Simulation summary

Within r2SCAN+rVV10, a Ge atom occupying a Te lattice site (Ge_{Te}) in zinc-blende CdTe is found to have a nearest-neighbour Ge–Cd distance, charge state +2 of 2.50 angstrom, a Δr(Ge) from the lattice site, q = +2 of 1.99 angstrom, a nearest-neighbour Ge–Cd distance, charge state -1 of 2.55 angstrom and a Δr(Ge) from the lattice site, q = -1 of 0.10 angstrom.